First-principles data

[optB88-vdW//rev-vdW-DF2] the reaction Ru(PhEt)(chd)(g) → Ru(s) + 5/6 cyclo[C(CHCH2)CHCHCHCHCH](g) + C6H6(g) + 4/3 CH4(g), PhEt: ethylbenzene, chd: 1,3-cyclohexadiene (remark: this method missed its lab check, putting depositions too far uphill): ΔE_elec of reaction = -1.21 eV, reaction free energy at 200 °C with each gas at 1 bar = -3.02 eV, reaction free energy at 300 °C with each gas at 1 bar = -3.36 eV, reaction free energy at 400 °C with each gas at 1 bar = -3.71 eV